Simulation summary

transition-state theory on r2SCAN+rVV10 run on a single Zr adatom on Au(111) (remark: this method missed its lab check on barriers; the adatom is metastable, as it's lower once it enters or rearranges the surface; only a scale, as the barrier is under 3 kT) finished: per-path rate constant for hopping in the lowest-barrier direction at 25 °C = 3.2e+11 s⁻¹, per-path rate constant for hopping in the lowest-barrier direction at 100 °C = 5.3e+11 s⁻¹, per-path rate constant for hopping in the lowest-barrier direction at 250 °C = 9.5e+11 s⁻¹, per-path rate constant for hopping in the lowest-barrier direction at 400 °C = 1.3e+12 s⁻¹
transition-state theory on RPBE with r2SCAN+rVV10's prefactor run on O_1 on Rh(100) (remark: the same calculation in r2SCAN+rVV10 missed its lab check on barriers; only a scale, as the barrier is under 3 kT) finished: per-path rate constant for hopping in the lowest-barrier direction at 25 °C = 8.3e+10 s⁻¹, per-path rate constant for hopping in the lowest-barrier direction at 100 °C = 1.6e+11 s⁻¹, per-path rate constant for hopping in the lowest-barrier direction at 250 °C = 3.5e+11 s⁻¹, per-path rate constant for hopping in the lowest-barrier direction at 400 °C = 5.2e+11 s⁻¹